{"formula": "HfZrRuZn intermetallic", "sg": "I4/mmm, No. 139", "case": "at the lattice parameters of HfNbRuZn", "xc": "PET-MAD-S 1.6 (machine-learned potential)", "remark": "doubtful: it relaxed to a cell whose proportions differ from the given one's by over 8%; without LO-TO splitting", "maximum zone-center phonon frequency (no LO-TO splitting) [cm^-1]": 232}
{"formula": "VCo3S4", "sg": "P-43m", "case": "on the lattice of VCo3Se4", "xc": "DFT-LDA", "min. optical phonon freq. at Γ (imag. as negative) [cm^-1]": 130.3}
{"formula": "In6S2Se2Te5", "sg": "C2/m, No. 12", "xc": "rVV10", "density of states within about 0.4 eV of the Fermi energy [states/eV per atom]": 0.282}
{"formula": "ScRhPtPd intermetallic", "sg": "Pmmm, No. 47", "xc": "mBEEF", "density of states within about 0.2 eV of the Fermi energy [states/eV per atom]": 0.902, "average band velocity magnitude at EF [10⁵ m/s]": 3.955}
{"formula": "ordered Sr0.5Ba0.5Br", "sg": "R-3m, No. 166", "case": "at the lattice parameters of SrCaBr2", "xc": "DFT (PBEsol)", "density of states within about 0.2 eV of the Fermi energy [states/eV per atom]": 0.669, "average band velocity magnitude at EF [10⁵ m/s]": 3.893}
{"formula": "Ca4AsSeSCl", "sg": "I-4m2", "xc": "r2SCAN+D3(BJ)", "highest Gamma-point phonon wavenumber of the calculated cell [cm^-1]": 234.5, "ΔH_mix relative to Ca4AsS2Cl (I4/mmm) and Ca4AsSe2Cl (I4/mmm) [meV atom⁻¹]": 1.462}
{"formula": "niobium molybdenum oxide (Nb2MoO8)", "sg": "P1, No. 1", "case": "under biaxial strain of +2.4% in the (001) plane, other dimensions fixed", "xc": "DFT (PBEsol)", "min. optical phonon freq. at Γ (imag. as negative) [cm^-1]": 65.57, "mean high-frequency relative permittivity": 5.129, "n∞ (orientational average)": 2.265}
{"formula": "InAl3P4", "sg": "I4/mmm", "case": "on the lattice of InAl3As4", "xc": "HSE06 hybrid DFT", "calculated bandgap energy [eV]": 0.00}